Computed values

GGA-PBEsol predicts that orthorhombic TaCoGe (tantalum cobalt germanide) (Pnma, orthorhombic) has a net spin moment of 0.00 μB/atom.

r²SCAN predicts that orthorhombic Zr-Rh compound ZrRh (Pnma, orthorhombic) has a net spin moment of 0.00 μB/atom.

r²SCAN predicts that rhombohedral Ga₆MoO₁₂ (gallium molybdenum oxide) (R3̄, rhombohedral) has a net spin moment of 0.00 μB/atom.

r²SCAN+rVV10 gives hexagonal Tl₃AsO₄ (thallium(I) arsenate) (P6₃, hexagonal) a net spin moment of 0.00 μB/atom.

r²SCAN predicts that Ni15RhGe4 (P4/mmm) (remark: the magnetic order is undecided) has a net spin moment of 0.26 μB/atom.

r²SCAN+rVV10 predicts that orthorhombic Ba-Pt-Bi compound Ba₃Pt₄Bi₄ (Immm, orthorhombic) has a net spin moment of 0.00 μB/atom.

r²SCAN gives cubic Ho₃TlN (holmium thallium nitride) (Pm3̄m, cubic) (remark: 4f moments left out) a net spin moment of 0.00 μB/atom.

HSE06 predicts that Aurivillius-phase lead bismuth niobate (Cmc2₁, orthorhombic) has a net spin moment of 0.00 μB/atom.

r²SCAN gives hexagonal Y-Ir-Al compound YIrAl (P6̄2m, hexagonal) a net spin moment of 0.00 μB/atom.

r²SCAN gives calcium carbide-III (C2/m, monoclinic) a net spin moment of 0.00 μB/atom.

r²SCAN predicts that rhombohedral GeSe (germanium selenide) (R3m, rhombohedral) has a net spin moment of 0.00 μB/atom.

r²SCAN gives trigonal Sr₉Sn₃N₂ (strontium tin nitride) (P3̄m1, trigonal) a net spin moment of 0.06 μB/atom.

HSE06 gives pyroxene-type BiGaO₃ a net spin moment of 0.00 μB/atom.

r²SCAN predicts that clinopyroxene CaZnGe₂O₆ (C2/c, monoclinic) has a net spin moment of 0.00 μB/atom.

r²SCAN+rVV10 predicts that tetragonal Zn₂SiO₄ (zinc silicate) (I4̄2d, tetragonal) has a net spin moment of 0.00 μB/atom.

r²SCAN predicts that orthorhombic Ta-Ru-Cu compound Ta₃Ru₄Cu (Pmmm, orthorhombic) has a net spin moment of 0.00 μB/atom.

r²SCAN gives monoclinic K₄RuO₅ (potassium ruthenium oxide) (C2, monoclinic) a net spin moment of 0.00 μB/atom.

r²SCAN+U predicts that monoclinic NaV₃O₇ (sodium vanadium oxide) (C2, monoclinic) has a net spin moment of 0.18 μB/atom.

HSE06 predicts that cubic Lu-Au-Bi compound Lu₃Au₃Bi₄ (I4̄3d, cubic) has a net spin moment of 0.00 μB/atom.

HSE06 gives monoclinic YScO₂(O₂) (Cm, monoclinic) a net spin moment of 0.00 μB/atom.

r²SCAN predicts that monoclinic Pd-Ag compound PdAg₂ (C2/m, monoclinic) has a net spin moment of 0.00 μB/atom.

r²SCAN gives dolomite-type SrMg(CO₃)₂ a net spin moment of 0.00 μB/atom.

r²SCAN predicts that rhombohedral LiScO₂ (lithium scandate) (R3̄m, rhombohedral) has a net spin moment of 0.00 μB/atom.

r²SCANh predicts that chalcopyrite silver aluminum sulfide (I4̄2d, tetragonal) has a net spin moment of 0.00 μB/atom.